Formula; Space group; System; Functional; Remark; Work function φ [eV]
FeSrN₂ (001) surface; P2₁/c; 12.3 Å film; r²SCAN+rVV10; -; 2.54
Heusler InPd₂Mn (110) surface; -; 4.5 Å film; DFT-HSE06; -; 4.32
Sn₂PdMg₂ (001) surface; I4₁/amd; 19.6 Å film; DFT-HSE06; -; 4.05
AuPd₂Y₂ (100) surface; P4/mbm; 3.7 Å film; DFT (LDA); -; 4.03
Mo2P3As; Cm; (010) surface, 7.9 Å film; DFT-PBEsol; -; 4.41
RhRu₅ (100) surface; C2/m; 4.7 Å film; DFT-PBEsol; -; 4.69
TiCoNi2Al2; Cmmm; (010) surface, 18.6 Å film; DFT-r2SCAN; -; 4.90
Ga₆Se₅S; -; neutral Ga monovacancy (site 1 of 6) in a sheet, 36-atom cell; r²SCAN+D3(BJ)-ATM; doubtful; 5.99
AlPt₅ (010) surface; Cmmm; 11.7 Å film; DFT-PBEsol; -; 5.53
CuPd₃Fe (100) surface; Cmcm; 3.9 Å film; r²SCAN+rVV10; -; 4.92
PtTa; -; slab model of the (110) surface, about 9 Å thick ({11-22} on the underlying hexagonal axes); DFT-HSE06; -; 4.45
GaCuLaCa; -; slab model of the (110) surface, about 10 Å thick, with Ba for the outermost Ca; DFT-r2SCAN; -; 2.27
Al₃GaN₃Sb; -; 2D form; TM; doubtful; 4.55
HfNiGa; P-62m; (10-10) surface, 17.6 Å film; DFT-r2SCAN; -; 4.05
RuSr₃C₄ (010) surface; C2/m; 7.5 Å film; DFT-r2SCAN; -; 2.51
In₂Ag₃Ca₂ (100) surface; C2/m; 5.1 Å film; DFT-PBEsol; -; 3.40
Sn₂Pd₄Ca₃ (010) surface; C2/m; 4.5 Å film; r²SCAN+SOC; -; 2.69
Ta5W2; R-3m; (0001) surface, 19.5 Å film; r²SCAN+rVV10; -; 3.79
Sr₄Ba₅ (100) surface; I4/mmm; 7.2 Å film; vdW-DF-cx; -; 0.73
SnIn₈ (001) surface; I4/mmm; 5.0 Å film; rMS-RPBEl; -; 4.06
VTi₂HfO₈ (010) surface; Immm; 9.8 Å film; DFT-r2SCAN; -; 5.28
MoW₂Nb₂ (110) surface; Fmm2; 7.8 Å film; r²SCAN+SOC; -; 4.01
TaZn8; I4/mmm; (100) surface, 16.3 Å film; WC; -; 3.95
TiCo; Pnma; (010) surface, 8.1 Å film; DFT-r2SCAN; -; 4.45